First-principles data

Crystal, Case, Theory, Remark, net growth per cycle (GPC) of Ru at 100 °C [atoms/nm²]
"three-step thermal ALD of ruthenium on the Ru(0001) surface with a Ru(C6H6)(1,3-CHD)–HI–H2 pulse sequence", "doses: 10 Pa for 2 s then 100 Pa for 10 s then 100 Pa for 10 s, with 5 s purges, chd: 1,3-cyclohexadiene", a mean-field microkinetic model on rev-vdW-DF2 (worse than guessing on published processes), "this model missed its lab check; the model has no sink for the precursor's carbon, so any that stays limits growth; by-products leave only because the model's crowding weakens their binding; unlimited, CVD-like growth from an endless supply of gas, with solid C favoured", 4.2